DFT results

crystal & space group & case & theory & remark & result \\
\hline
TaNb3N4 & P21/m & at 3 GPa & MACE-MPA-0 (machine-learned potential) & - & volume 11.0 Å³ per atom \\
Ag2ZnSiSSe3 & Cm, No. 8 & cell parameters taken from Ag2CdSiSSe3 & M06 & - & calculated band gap 1.84 eV \\
Ag2MnSiS4 & I-42m & spins parallel & DFT-LDA & - & volume 19.9 Å³ per atom \\
Ga8As7Sb & I-42m & - & DFT (PBEsol) & doubtful: the gap is so narrow that the bands may be inverted & hole mass (harmonic mean over directions) 0.049 m_e \\
CClN & I4mm, No. 107 & P = 1.5 GPa & HSE06+D3 & doubtful & hole mass (harmonic mean over directions) 1.352 m_e \\
C10H10O4S2 & P-1, No. 2 & - & rVV10 & - & hole mass (harmonic mean over directions) 1.522 m_e \\
Ag2LiSbSe4 & I-42m, No. 121 & - & HSE06 hybrid DFT & - & calculated smallest direct gap 1.127 eV; hole mass (harmonic mean over directions) 0.371 m_e \\
ordered Sn0.5Ge0.5Se0.25S0.25Te0.5 & Pm, No. 6 & P = 3 GPa & DFT (PBEsol) & - & volume 24.2 Å³ per atom \\
ordered Sr0.8Ba0.2O & I4/m, No. 87 & - & HSE06 hybrid DFT & - & calculated band gap 3.99 eV \\
Sb2SSeTe & C2/m, No. 12 & ε_biax = -1% in the (100) plane & vdW-DF2 & - & volume 32.0 Å³ per atom \\
Ta4Re & I4/m, No. 87 & - & PET-OMat-S (machine-learned potential) & without LO-TO splitting & highest zone-center phonon frequency 176 cm⁻¹ \\
rock salt ScP & - & - & BLYP & - & longitudinal speed of sound in a polycrystal 7.223 km/s; transverse speed of sound in a polycrystal 4.322 km/s; elastic Debye temperature 527.6 K \\
Mn2NiAl3 & P4/mmm, No. 123 & - & MACE-MPA-0 (machine-learned potential) & - & bulk modulus 138 GPa \\
La2NiZrO6 & R-3, No. 148 & - & r²SCAN+rVV10 & not the ground state & net magnetic moment 0.20 μB per atom \\
Sc2TeN & P4/mmm & - & rSCAN & - & volume 19.0 Å³ per atom \\
Sc4PtNi2Ga & R-3m & - & vdW-DF2 & - & volume 18.1 Å³ per atom \\